According to r2SCAN+SOC, C2Sc (C2/m, no. 12) has a density of states within about 0.2 eV of the Fermi level of 0.091 states/eV per atom.
At the hybrid DFT (HSE06) level, Cu2Nb (Immm, no. 71) (remark: doubtful) shows a density of states within about 0.2 eV of the Fermi level of 0.261 states/eV per atom and a mean Fermi velocity of 6.018 10⁵ m/s.
At the DFT (PBEsol) level, La4PdPtZn2 (Pmm2, no. 25) (in the unit cell of La4PtNi2Pd) shows a density of states within about 0.2 eV of the Fermi level of 1.032 states/eV per atom.
At the MS-PBEl level, Ta4Co5 (I4/mmm) shows a density of states within about 0.2 eV of the Fermi level of 1.088 states/eV per atom.
According to DFT (PBEsol), beta1-AlCu3 (Fm-3m, no. 225) (-0.75% (110) biaxial strain) has a density of states within about 0.2 eV of the Fermi level of 0.263 states/eV per atom, a mean Fermi velocity of 11.83 10⁵ m/s, an energy relative to the unstrained cell of 1.487 meV/atom and a mean in-plane stress, positive in tension of -2.397 GPa.
According to DFT (r2SCAN), P5Sc4Ta (Immm, no. 71) has a density of states within about 0.2 eV of the Fermi level of 0.240 states/eV per atom.
At the N12 level, FeSn4 (P4/mcc, no. 124) (+1% (001) biaxial strain) shows a density of states within about 0.2 eV of the Fermi level of 0.462 states/eV per atom.
According to WC, Nb5Ru (P4/mmm, no. 123) has a density of states within about 0.2 eV of the Fermi level of 0.767 states/eV per atom.
According to DFT (r2SCAN), BaIn4IrRh2 (R-3m, no. 166) has a density of states within about 0.2 eV of the Fermi level of 0.513 states/eV per atom.
According to DFT (PBEsol), A15 Cr3Pt (+1.5% (111) biaxial strain) has a density of states within about 0.2 eV of the Fermi level of 1.451 states/eV per atom, an energy relative to the unstrained cell of 4.772 meV/atom and a mean in-plane stress, positive in tension of 4.254 GPa.
According to rVV10, Sb2Te3Y2 (R-3m, no. 166) has a density of states within about 0.2 eV of the Fermi level of 1.089 states/eV per atom, a shear modulus (Hill average) of 6.23 GPa, a Young's modulus (Hill average) of 17.11 GPa, an elastic constant C11 of 39.48 GPa, an elastic constant C12 of 22.47 GPa and an elastic constant C13 of 9.13 GPa.
According to DFT (PBEsol), BiLa2Te2Y (Imm2, no. 44) (uniaxial [001] strain of +2.4%) has a density of states within about 0.2 eV of the Fermi level of 0.562 states/eV per atom, an energy relative to the unstrained cell of 2.851 meV/atom and a uniaxial stress, positive in tension of 1.163 GPa.